Calculated properties

Crystal	System	Theory	Result
neutral Ar atom interacting with a neutral Pt atom in vacuum	in the lowest electronic state located	scalar-relativistic r²SCAN	energy gap between the two lowest electronic configurations found at 0.35 Å 0.93 eV; energy gap between the two lowest electronic configurations found at 0.4 Å 0.85 eV; energy gap between the two lowest electronic configurations found at 2.2 Å 0.48 eV; energy gap between the two lowest electronic configurations found at 2.4 Å 0.02 eV; energy gap between the two lowest electronic configurations found at 2.6 Å 0.04 eV; energy gap between the two lowest electronic configurations found at 2.8 Å 0.04 eV
neutral Be atom interacting with a neutral Bi atom in vacuum	in the lowest electronic state located	scalar-relativistic r²SCAN	energy gap between the two lowest electronic configurations found at 0.6 Å 0.15 eV; energy gap between the two lowest electronic configurations found at 0.7 Å 0.80 eV; energy gap between the two lowest electronic configurations found at 0.8 Å 0.20 eV; energy gap between the two lowest electronic configurations found at 0.9 Å 0.33 eV; energy gap between the two lowest electronic configurations found at 1 Å 0.65 eV; energy gap between the two lowest electronic configurations found at 1.1 Å 0.74 eV
neutral Y atom interacting with a neutral Lu atom in vacuum	in the lowest electronic state located	scalar-relativistic r²SCAN	energy gap between the two lowest electronic configurations found at 2.6 Å 0.23 eV
neutral Mg atom interacting with a neutral Lu atom in vacuum	in the lowest electronic state located	scalar-relativistic r²SCAN	energy gap between the two lowest electronic configurations found at 2.2 Å 0.61 eV; energy gap between the two lowest electronic configurations found at 2.4 Å 0.15 eV; energy gap between the two lowest electronic configurations found at 2.6 Å 0.18 eV; energy gap between the two lowest electronic configurations found at 2.8 Å 0.44 eV; energy gap between the two lowest electronic configurations found at 3 Å 0.30 eV
neutral S atom interacting with a neutral K atom in vacuum	in the lowest electronic state located	scalar-relativistic r²SCAN	energy gap between the two lowest electronic configurations found at 0.45 Å 1 eV; energy gap between the two lowest electronic configurations found at 0.7 Å 0.82 eV; energy gap between the two lowest electronic configurations found at 0.8 Å 0.19 eV; energy gap between the two lowest electronic configurations found at 0.9 Å 0.87 eV; energy gap between the two lowest electronic configurations found at 1 Å 0.10 eV; energy gap between the two lowest electronic configurations found at 1.1 Å 0.74 eV
neutral Sn atom interacting with a neutral Hf atom in vacuum	in the lowest electronic state located	scalar-relativistic r²SCAN	energy gap between the two lowest electronic configurations found at 1.6 Å 0.11 eV; energy gap between the two lowest electronic configurations found at 1.8 Å 0.48 eV; energy gap between the two lowest electronic configurations found at 2 Å 0.61 eV; energy gap between the two lowest electronic configurations found at 2.2 Å 0.37 eV; energy gap between the two lowest electronic configurations found at 2.4 Å 0.03 eV
an isolated pair of neutral V and In atoms	lowest electronic state found	scalar-relativistic r²SCAN	energy gap between the two lowest electronic configurations found at 0.35 Å 0.56 eV; energy gap between the two lowest electronic configurations found at 0.4 Å 0.27 eV; energy gap between the two lowest electronic configurations found at 0.45 Å 0.08 eV; energy gap between the two lowest electronic configurations found at 0.5 Å 0.32 eV; energy gap between the two lowest electronic configurations found at 0.8 Å 0.90 eV; energy gap between the two lowest electronic configurations found at 0.9 Å 0.55 eV
neutral Ti atom interacting with a neutral Sr atom in vacuum	in the lowest electronic state located	scalar-relativistic r²SCAN	energy gap between the two lowest electronic configurations found at 1.2 Å 1 eV; energy gap between the two lowest electronic configurations found at 1.3 Å 0.92 eV; energy gap between the two lowest electronic configurations found at 1.4 Å 0.73 eV; energy gap between the two lowest electronic configurations found at 1.5 Å 0.58 eV; energy gap between the two lowest electronic configurations found at 1.6 Å 0.48 eV; energy gap between the two lowest electronic configurations found at 1.8 Å 0.03 eV